rutile (O2Ti) (+1.2% uniaxial deformation along [001]) was studied in DFT-PBE, where its mean ε_trans equals -0.413 %. Within SevenNet-0 (machine-learned potential), AlEuGa3 [I4mm] (+1.6% uniaxial deformation along [001]) is found to have an atomic volume of 21.1 Å3/atom.